1. Si3N4 on the polar faces of GaN, N atom (bonded to 4 Si at 1.77 to 1.96 Å; 3.4 Å from the defect's centre; 3.6 Å into the amorphous Si3N4 from the interface at the Ga face (0001) of GaN) at an N vacancy (charge +3; 5.3 Å into the amorphous Si3N4 from the interface at the N face (000-1) of GaN) in a stack: PBEsol ΔSCF on HSE06 geometries (remark: atoms' shifts narrowly missed their lab check; one small model of the interface; includes a wider rearrangement of the stack; includes this model's interface dipole) N 1s binding energy shift referenced to the average in the interior of defect-free GaN 2.11 eV, initial-state term of the N 1s XPS chemical shift, measured from the mean peak position within the GaN layer of the defect-free model 1.60 eV, N 1s CLS, final-state term (zero at the mean line inside defect-free GaN) 0.51 eV
2. hydroxylated anatase TiO2(001), with 4.7 terminal OH per nm², Ti atom (in C8H25N4Ti; bonded to 4 N, and to O of the surface) of reacted Ti(NMe2)4 (turned into C8H25N4Ti (with H from the slab, on O)), coverage 0.78 per nm²: HSE06 ΔSCF on r2SCAN+rVV10 geometries (remark: not checked against measurements; the real surface's full reconstruction is left out; other products may be lower; less sure for a transition metal in a compound) core-level Ti 2p3/2 binding-energy shift (relative to Ti bonded to 4 N in gaseous Ti(NMe2)4) 1.24 eV
3. β-Si<sub>3</sub>N<sub>4</sub>(0001) surface with 6.0 NH<sub>2</sub>/nm² and 6.0 NH/nm², reaction N-H* + Si3H8 → N-SiH2(SiH3)* + SiH4 (first ligand exchange), 1.50 nm² supercell: HSE06-D3(BJ)//r2SCAN+rVV10 with a ωB97M-V cluster correction (remark: r2SCAN+rVV10 missed its lab check on barriers; a higher saddle may lie on the way; the saddle covers only part of the step) intrinsic activation energy (adsorbed state to transition state) 1.23 eV, E(TS) − E(separated reactants) 0.65 eV, reverse barrier from the adsorbed products 1.78 eV, overall energy barrier including desorption (largest rise from any state to a subsequent one) 1.23 eV
4. Rh substituted for one Si atom 2.7 Å below the Si-terminated hexagonal MoSi<sub>2</sub>(10-11) surface: rev-vdW-DF2 Δz of Rh from the topmost clean-surface atoms (positive outward) -2.55 Å, Rh off-centering distance 0.20 Å, r(Rh–nearest Si) 2.50 Å, r(Rh–nearest Mo) 2.58 Å, Rh Bader charge -0.80 e, maximum relaxation distance of any host atom 0.26 Å
5. amorphous Ga-Zn oxide (Ga:Zn = 1:5), Ga atom (bonded to 4 O; 3.22 Å from the defect) at an O vacancy with one H 2.8 Å away (charge -1; as H on metal; the missing O was bonded to 1 Ga and 2 Zn; the metals nearest to the vacant site are Zn at 1.5 Å, Ga at 1.6 Å, Zn at 1.9 Å, Zn at 3.2 Å and Zn at 3.5 Å): r²SCAN (remark: not checked against measurements; a learned potential made the glass; metals trap two of the electrons, and in HSE06 such forms are almost never as stable as charge +1; without the cell's charged background, about 0.2 eV higher per unit of positive charge; with the core hole its sign may differ) initial-state Ga 1s core-level binding energy shift relative to the Ga average in the defect-free film -0.02 eV, initial-state Ga 1s core-level binding energy shift relative to the same atom in the defect-free structure 0.02 eV
6. amorphous In-Zn oxide (In:Zn = 5:1), 11 non-hydroxyl O atoms (those within 4 Å of the defect) at interstitial H (charge -1; as a hydroxyl; nearest metals Zn at 2.5 Å, Zn at 2.7 Å, In at 2.8 Å, In at 2.8 Å and In at 2.9 Å): r²SCAN (remark: not checked against measurements; a learned potential made the glass; it may ionize in a larger cell; metals trap two of the electrons, and in HSE06 such forms are almost never as stable as charge +1; without the cell's charged background, about 0.2 eV higher per unit of positive charge) mean initial-state ΔE<sub>B</sub>(O 1s) relative to the same atoms with no defect 0.03 eV
7. HfO<sub>2</sub> (polar orthorhombic, No. 29) doped with Mg and W on 6.25% and 6.25% of the cation sites respectively, σ = 0, Hf<sub>28</sub>Mg<sub>2</sub>W<sub>2</sub>O<sub>64</sub> SQS (one configuration), lowest path found for P reversal of 32 f.u., no constraint on the path: r2SCAN+rVV10 V/N<sub>cation</sub> at the transition state 33.07 Å3, calculated energy gap (at the transition state) 3.2 eV
8. hydroxylated α-Al2O3(0001), with 15.3 bridging OH per nm², surface O atom (bonded to 2 Al, and to Al of the adsorbate; level with the adsorbate-free surface's top heavy atom; one of 3 alike) beside the adsorbed product of the step O-H* + (O)2AlEt* → (O)3Al* + C2H6 (earlier: AlEt3 monomer binds at O-H and loses Et as C2H6, then the grafted group loses Et as C2H6 to another O-H), coverage 0.73 per nm²: r2SCAN on r2SCAN+rVV10 geometries (remark: the product may have lower forms) Q<sub>Bader</sub> of O (ground state) -1.65 e, net Bader charge of the core-ionized oxygen atom, core-hole charge included -0.92 e, peak-to-peak variation of the initial-state oxygen 1s shift among like atoms 0.22 eV
9. zinc blende gallium arsenide, interstitial Cl (Cl<sub>i</sub>), charge +1, defect conc. 1E20 cm-3, w/o free-carrier scattering: HSE06 (partly with r2SCAN force constants) + T-matrix and Boltzmann transport (remark: the same calculation in r2SCAN missed its lab check on dopants that give free carriers; the defect's scattering is probably a little low; from a small supercell, whose images affect the defect strongly; rough, as an atom is too loosely held to be harmonic) reduction in lattice thermal conductivity at 300 K 47 %, increase in inverse thermal conductivity at 300 K 19 m K/kW
10. monoclinic gallium oxide, Ca substitutional on Ga (Ca<sub>Ga</sub>), Ga site type: 6 × O at mean 2.00 Å, spin polarization 1 μB at q = 0 and 0 μB at q = -1: HISS (remark: this method missed its lab check) (0/-) acceptor level above the valence band 1.39 eV, (0/-) acceptor level below the conduction band 4.00 eV
11. diamond cubic silicon, Se–Ni complex (Se<sub>Si</sub>–Ni<sub>i</sub>), charge +1, spin 1/2, about Cs symmetry, nucleus: Si with 4 Si at 2.35 to 2.36 Å, 9.17 Å from the atom with the most spin: r2SCAN on HSE06 geometries (remark: probably depends on the cell's size) Voronoi atomic spin population ρ 0.011 electrons
12. a-In-Ga-O (cation ratio In:Ga = 2:1), In atom (bonded to 7 O; to 6 O without the defect; 3.96 Å from the defect) at an O vacancy (charge 0; the missing O was bonded to 2 In and 2 Ga; nearest metals In at 1.8 Å, Ga at 1.8 Å, In at 2.1 Å, Ga at 2.3 Å and Ga at 3.7 Å): LAK on r2SCAN geometries (remark: such values missed their lab check, which had only other elements; a learned potential made the glass) nuclear quadrupole interaction constant C_Q(¹¹⁵In) -174 MHz
13. C [Fd-3m], Al on C's site next to interstitial H, net spin 0 μB at charge 0 and 1 μB at charge -1: DD-r2SCAN (remark: the pair isn't bound at some charges; one vibration describes it poorly; from an extrapolated curve; such values missed their lab check) mean number of phonons emitted (Huang–Rhys factor) on relaxing in charge state -1 from the charge 0 geometry 27
14. oxygen vacancy near the a-ZrO<sub>2</sub>/a-Al<sub>2</sub>O<sub>3</sub> interface, a-ZrO<sub>2</sub> side of interface 1, d = 5.4 Å: TASK (remark: one site in one model; the glass itself may hold the carrier; a lower structure may be missing; the same calculation in HSE06 missed its lab check) +2/0 CTL referenced to the VBM of amorphous ZrO<sub>2</sub> 3.68 eV
15. adsorbate-free W (110) facet, surface W atom (bonded to H and 10 W, and to Si of the adsorbate; level with the adsorbate-free surface's top heavy atom; one of 3 alike) beside the adsorbed product of the step SiH3* → SiH2* + H* (earlier: SiH4 dissociates at its bond to H), θ = 0.88 nm⁻²: PBEsol ΔSCF on r2SCAN+rVV10 geometries (remark: its lab check passed, but had no case like this; the product may have lower forms) W 4f7/2 binding energy (referenced to the Fermi level, calibrated to one measured line) 31.17 eV, ΔBE(W 4f7/2) vs. the substrate peak -0.23 eV
16. (101) α-cristobalite SiO<sub>2</sub> bearing 4.9 NH<sub>2</sub> groups per nm², etch step (*O)3SiF + HF(g) → (*O)2SiF2 + *OH (HF breaking the Si-O back bond, with a neighbouring group of the surface as the proton's relay), 1.63 nm² surface cell: HSE06-D3(BJ)//r2SCAN+rVV10 (remark: the surface is metastable, as it has a lower form) calculated HOMO–LUMO gap of the thin slab before the step, including surface states 5.93 eV, E<sub>HOMO</sub> (slab, before reaction, vs. vacuum) -6.62 eV, lowest unoccupied level of the slab relative to the vacuum level before reaction -0.69 eV, calculated band gap of the thin slab with adsorbed products, including surface states 5.89 eV
17. titanium disilicide (TiSi<sub>2</sub>) [Cmcm, no. 63], Zn<sub>i</sub> migration, setting with a shortest and b longest: r²SCAN (remark: not checked against measurements) energy barrier for migration parallel to [100] 1.61 eV, E<sub>m</sub> in the (010) plane 1.63 eV, barrier to long-range 3D migration 2.56 eV, dissolution energy of Zn at the rate-limiting saddle point (reference: bulk zinc) 5.19 eV
18. reaction (Cp)* → cyclo[CCHCHCHCH]* + H* on Ni-terminated δ-Ni2Si(100) (axes b < a < c) precovered with 15.3 Si per nm², surface cell area 1.05 nm²: harmonic transition-state theory on rev-vdW-DF2 (remark: this method missed its lab check on clean surfaces' barriers; the barrier may be too high, as the path starts above the reactants' lowest state) base-10 logarithm of the per-site reverse rate constant in s⁻¹ at 300 °C and unit coverages 0.9
19. N on O's site with added H near the interface of amorphous SiO2 on amorphous InGaZnO4 (model 2), 3.5 Å into the amorphous InGaZnO4 from interface 2: HISS (remark: one site in one model; a metastable level in HSE06; the passivant doesn't stay bonded at the defect; includes a wider rearrangement of the stack; an unsure charge correction; its depth differs with its charge; the same calculation in HSE06 missed its lab check) +6/+5 CTL referenced to the VBM of amorphous InGaZnO<sub>4</sub> 1.45 eV, +5/+4 CTL referenced to the VBM of amorphous InGaZnO<sub>4</sub> 1.42 eV, +4/+3 CTL referenced to the VBM of amorphous InGaZnO<sub>4</sub> 1.74 eV
20. molybdenite (molybdenum disulfide) [P6<sub>3</sub>/mmc, no. 194], N–Nb complex (N<sub>S</sub>–Nb<sub>Mo</sub>), 2H polytype, at the measured lattice, charge -1, Cs symmetry, local vibrational mode: the highest of 4: r²SCAN proportion of the vibrational mode's kinetic energy localised on the nitrogen of the defect 0.87, kinetic energy fraction of the mode localized on a Mo neighbor at 2.00 Å from the defect N 0.03, kinetic energy fraction of the mode localized on a Mo neighbor at 2.01 Å from the defect N 0.03, kinetic energy fraction of the mode localized on a Nb neighbor at 2.03 Å from the defect N 0.03, inclination to the c axis of the motion of the nitrogen atom in the defect 3 deg
21. gas-phase dissociative ionization e⁻ + LaH(OEt)2 → La(OEt)2 + H⁺ + 2 e⁻: CCSD(T)//ωB97X-D3(BJ) (remark: not checked against measurements) thermochemical reaction threshold ΔE(0 K) 16.36 eV
22. zirconium trialuminide (Al<sub>3</sub>Zr) [I4/mmm, no. 139], freestanding 0.42-nm-thick (110)-oriented thin film, D0₂₃, 3 layers, double-sided Al termination, 300 K, conduction along [1-1-1]: PBEsol on rescaled r2SCAN geometries (remark: not checked against measurements; partly reconstructed from the ideal cut; very sensitive to the Fermi level) ballistic conductance per unit width at E − E<sub>F</sub> = -0.2 eV 2.63 G₀/nm, ballistic conductance per unit width at E − E<sub>F</sub> = -0.1 eV 2.28 G₀/nm, ballistic conductance per unit width at E − E<sub>F</sub> = +0.1 eV 1.69 G₀/nm, ballistic conductance per unit width at E − E<sub>F</sub> = +0.2 eV 1.64 G₀/nm
23. amorphous InGaZnO_x (In/Ga/Zn molar ratio 2/3/1), Ga atom (with a share of the trapped electrons; neighbours O at 1.81, 1.91 and 1.95 Å; nearest metal In at 2.57 Å; 3.46 Å from the defect) at interstitial H (charge -1; as a hydroxyl; nearest metals Ga at 2.3 Å, Zn at 2.5 Å, Zn at 2.8 Å, Ga at 2.9 Å and In at 2.9 Å): r2SCAN ΔSCF (remark: not checked against measurements; a learned potential made the glass; it may ionize in a larger cell; metals trap two of the electrons, and in HSE06 such forms are almost never as stable as charge +1; without the cell's charged background, about 0.2 eV higher per unit of positive charge) XPS chemical shift ΔE<sub>b</sub> of the Ga 2p level relative to its mean in the defect-free film -0.96 eV
24. Ru(acac)2(CO)2 adsorbed on Al-terminated RuAl(100) precovered with 22.3 Ru per nm², 1.61 nm² cell, acac: acetylacetonate: rev-vdW-DF2 (remark: this method missed its lab check on clean surfaces; the program warned about an electronic state; the search may have missed a lower arrangement of the layer; it binds differently on the clean surface) E<sub>ads</sub> − E<sub>ads</sub>(clean surface), positive if weaker -0.67 eV
25. gaseous CrO2H(OiPr), name: hydrido(isopropoxo)dioxochromium: ωB97M-V//ωB97X-D3(BJ) (remark: not checked against measurements; unsure, as CCSD(T) disagrees; the double hybrid and the other functionals disagree) adiabatic ionisation potential (AIP) for forming the rearranged cation 7.28 eV, vertical electron affinity (VEA) 2.16 eV, EA_adiab 2.80 eV, vertical detachment energy of the anion 3.41 eV
26. B–N bond cleavage in B(NH<sub>2</sub>)<sub>2</sub>–NHB(NH<sub>2</sub>)<sub>2</sub> (cluster model of BN) by aqueous F⁻, associative attack at 1 molar etchant, with 3 more water molecules included explicitly: ωB97M-V/SMD//B3LYP-D4 (remark: this method missed its lab check) electronic energy of the post-reaction complex with respect to the separated reactants -28.4 kJ/mol
27. cluster of 5 Fe atoms on the bare TaC(100) surface, best structure from the search, no reaction with the substrate: r2SCAN+rVV10 (remark: this method missed its lab check; its magnetic state differs between methods) E<sub>b</sub>/n relative to isolated adatoms (positive = attractive) 0.73 eV, energy cost of splitting off one atom as an isolated adatom 0.77 eV, formation energy per metal atom (reference: bulk metal) 0.97 eV, average energy per atom needed to remove all atoms of the cluster from the surface to vacuum as free atoms 3.92 eV, binding energy relative to separate adsorbed clusters of 3 and 2 atoms (positive if bound) 1.47 eV
28. zinc blende ZnO with Ce on 2.08% of the cation sites and compensating vacancies on 2.08% of the cation sites, stress-free, one quasi-random Zn46CeO48 cell: HSE06 on r2SCAN+rVV10 geometries (remark: not checked against measurements) relative energy with respect to the wurtzite phase 22.5 meV per formula unit
29. WO<sub>2</sub>Cl<sub>2</sub>* → WOCl<sub>2</sub>* + O* on W-precovered, Si-terminated tetragonal WSi<sub>2</sub>(112) (18.5 W/nm²), surface cell area 1.24 nm²: harmonic transition-state theory on RPBE//rev-vdW-DF2 (remark: the surface itself rearranges; an adsorbed state may be short-lived; it may split as it lands; the barrier may be too high, as the path starts above the reactants' lowest state; the layer is metastable; only an estimate, as no saddle converged; may be too fast, as any rise to the separated fragments isn't counted; further bonds break past the saddle) log10 k<sub>f</sub>(200 °C) in s⁻¹ -0.1, log10 k<sub>f</sub>(300 °C) in s⁻¹ 2.3, log10 k<sub>f</sub>(400 °C) in s⁻¹ 3.9
30. pristine InP (110) facet, surface P atom (bonded to 3 In, and to Hf of the adsorbate; 0.1 Å below the adsorbate-free surface's top heavy atom) beside intact adsorbed Hf(NMe2)4, θ = 0.68 nm⁻²: r2SCAN on r2SCAN+rVV10 geometries Q<sub>Bader</sub> of P (ground state) -1.08 e, net Bader charge of the core-ionized phosphorus atom, core-hole charge included -1.02 e
31. GaN(10-10) with coadsorbed NH<sub>2</sub> and H, one on each first-layer Ga and N atom, respectively, surface N atom (bonded to 2 H, and to C of the adsorbate; accepting an H bond from N, donating an H bond to N; 0.9 Å above the adsorbate-free surface's top heavy atom) beside reacted CO (turned into CH2NO (with NH2 from the slab, on Ga)), θ = 1.01 nm⁻²: r2SCAN on r2SCAN+rVV10 geometries (remark: other products may be lower) Q<sub>Bader</sub> of N (ground state) -1.36 e, net Bader charge of the core-ionized nitrogen atom, core-hole charge included -1.31 e
32. surface step Si<sub>3</sub>H<sub>8</sub>(ads) → SiH<sub>3</sub>SiH<sub>2</sub>(ads) + SiH<sub>3</sub>(ads) on Ni/Si-terminated NiSi(111) with a preadsorbed acac coverage of 1.9 nm⁻², 1.54 nm² cell, acac: acetylacetonate: harmonic transition-state theory on r2SCAN+rVV10//rev-vdW-DF2 (remark: the same calculation in rev-vdW-DF2 missed its lab check on clean surfaces' barriers; an adsorbed state may be short-lived; the surface itself rearranges; only an estimate, as no saddle converged) log10 k<sub>f</sub>(200 °C) in s⁻¹ 5.7, log10 k<sub>f</sub>(300 °C) in s⁻¹ 6.5, log10 k<sub>f</sub>(400 °C) in s⁻¹ 7.1